Calculated properties

| formula | space group | system | functional | remark | result |
|---|---|---|---|---|---|
| Ag$_{2}$Rb$_{2}$SeTe | P$\bar{6}$m2 | Ag$_\text{i}$[0] defect, 24 atoms per supercell | r²SCAN | - | largest displacement magnitude among host-lattice atoms 0.613 angstrom |
| TiPtSi2 | Pmn21 | (100) surface, 8.0 Å film | HSE | - | D(E) averaged from about 0.2 eV below to about 0.2 eV above E$_{F}$ 0.306 states/eV per atom |
| MoWS$_{2}$Te$_{2}$ | R3m | Bi$_\text{Mo}$ defect, 1 out of 4 | r2SCAN+rVV10 | - | ΔE$_{sub}$ 4.37 eV |
| ZrScN$_{2}$ | P4/mmm | Sb$_\text{Sc}$ defect, 1 out of 8 | r2SCAN+SOC | - | ΔE$_{sub}$ 7.81 eV |
| TiAl2 | Cmmm | - | HISS | - | D(E) averaged from about 0.4 eV below to about 0.4 eV above E$_{F}$ 0.314 states/eV per atom |
| MnMg$_{11}$B$_{4}$N$_{12}$ | Amm2 | far configuration | GGA-PBEsol | doubtful: the cell, or its vacuum, may be too small for this result | pair interaction energy E$_{int}$ (negative values indicate attraction) 0.065 eV |
| Zr3AlC2 MAX phase | P63/mmc | Ga substituting for Al, 1 in 6 | SevenNet-0 (machine-learned potential) | - | ΔE$_{sub}$ -0.31 eV |
| FePdTe$_{2}$ | P$\bar{3}$m1 | (11$\bar{2}$0)-oriented surface, 8.0 Å slab | GGA-PBEsol | - | E$_{vac}$ − E$_{F}$ 4.37 eV |
| Mg2Cd3S3Se2 | R3m | (11-20) surface, 4.1 Å film | r²SCAN | - | calculated band-gap energy 2.84 eV |
| SnTaSe$_{2}$ | P6$_{3}$/mmc | - | HSE | doubtful | D(E) averaged from about 0.4 eV below to about 0.4 eV above E$_{F}$ 0.326 states/eV per atom |
| Pd$_{6}$Y$_{2}$P$_{3}$ | P31m | Ta$_\text{Y}$ defect, 1 out of 6 | HISS | - | D(E) averaged from about 0.4 eV below to about 0.4 eV above E$_{F}$ 0.342 states/eV per atom |
| Rh₂SrSiGe | I4mm, tetragonal | - | AM05 | - | D(E) averaged from about 0.4 eV below to about 0.4 eV above E$_{F}$ 0.367 states/eV per atom |
| SnMn$_{2}$MgO$_{6}$ | R3 | Sn$_\text{Mn}$[0] defect (site 1 of 2), 40-atom host supercell, chemical potentials taken from the elemental phases | HSE | doubtful: it includes the strain energy of another functional's geometry | E$_{form}$ 0.23 eV |
| Y2AgZn3Ga4 | P-4m2 | In substituting for Zn (4-fold site), 1 in 12 | r2SCAN+D3(BJ) | - | D(E) averaged from about 0.4 eV below to about 0.4 eV above E$_{F}$ 0.300 states/eV per atom |
| tetragonal CsO$_{2}$ | - | (001)-oriented surface, 17.9 Å slab | rev-vdW-DF2 | doubtful: it includes the strain energy of another functional's geometry | surface energy γ 0.19 J m-2 |
| In$_{2}$Nb$_{5}$ | C2/m | (100)-oriented surface, 14.9 Å slab | r²SCAN | - | calculated band-gap energy 0.00 eV |
| ThNF | R-3m | (10-10) surface, 5.7 Å film | r²SCAN | - | IP 3.83 eV |
| Ga$_{2}$Cu$_{3}$Pd$_{3}$ | Pmmm | Pd$_\text{Ga}$[0] defect, 32-atom host supercell, chemical potentials taken from the elemental phases | vdW-DF3-opt1 | doubtful: it includes the strain energy of another functional's geometry | E$_{form}$ 0.66 eV |
| Ru$_{5}$TaSi$_{4}$ | P4/mmm | - | SOGGA | doubtful: it includes the strain energy of another functional's geometry | ΔH$_{f}$ -0.73 eV per atom |
| TaGaO$_{4}$ | I4$_{1}$md | (100)-oriented surface, 9.8 Å slab | r2SCAN+D3(BJ)-ATM | - | surface energy γ 1.33 J m-2 |
| Al$_{2}$Ir$_{2}$La | P4/nmm | (100)-oriented surface, 8.5 Å slab | r2SCAN+D3(BJ) | - | calculated band-gap energy 0.00 eV |
| Ga$_{6}$ZnMg$_{5}$ | Immm | - | r²SCAN | - | D(E) averaged from about 0.4 eV below to about 0.4 eV above E$_{F}$ 0.316 states/eV per atom |
| Ca$_{5}$Sr$_{3}$ | R$\bar{3}$m | (11$\bar{2}$0)-oriented surface, 10.0 Å slab | r2SCAN+SOC | - | surface energy γ 0.50 J m-2 |
| LaLuO3 | Pnma | Hf substituting for Lu, 1 in 8 | r2SCAN+rVV10 | doubtful: it includes the strain energy of another functional's geometry | ΔE$_{sub}$ 1.85 eV |
| NbLiTe$_{2}$ | P6$_{3}$/mmc | Nb$_\text{Te}$[0] defect, 32-atom host supercell, chemical potentials taken from the elemental phases | r²SCAN | doubtful: it includes the strain energy of another functional's geometry | E$_{form}$ 4.78 eV |
| PdFe$_{2}$Ti$_{3}$ | P4/mmm | (110)-oriented surface, 6.1 Å slab | PBEsol+DMFT | - | max. long-lived d moment (PM state) 0.235 μB; largest instantaneous d-electron local moment 1.788 μB; quasi-particle mass in units of the bare band mass 1.286 |
| CdZnGe$_{2}$N$_{4}$ | Pc | - | SevenNet-0 (machine-learned potential) | - | mean atomic volume 12.7 Å^3/atom |
| Ni$_{2}$Fe$_{2}$Zr$_{7}$Hf$_{5}$ | C2 | - | PET-OMat-S (machine-learned potential) | - | bulk modulus B 108 GPa |
| half-Heusler SnPtSc | - | (110)-oriented surface, 9.0 Å slab | r²SCAN | - | D(E) averaged from about 0.2 eV below to about 0.2 eV above E$_{F}$ 0.668 states/eV per atom |
| Ag$_{2}$YLaCa$_{2}$Te$_{6}$ | C2/m | - | r2SCANh | doubtful: it includes the strain energy of another functional's geometry | mixing energy relative to CaLaAgTe$_{3}$ and CaYAgTe$_{3}$ in the Cmcm structure -3.525 meV atom⁻¹ |
| rock-salt PuSb | - | (001)-oriented surface, 15.3 Å slab | mTASK | - | E$_{vac}$ − E$_{F}$ 3.60 eV |
| RbICl6 | C2/m | F substituting for Cl (site 1 of 2), 1 in 24 | DFT-LDA | doubtful: the cells may differ in a second way, such as a distortion that only some of them made, so their differences needn't come from the stated change | calculated largest E$_{g}$ near the Fermi energy 1.837 eV; calculated ε(lowest unoccupied) − ε(highest occupied) 1.837 eV |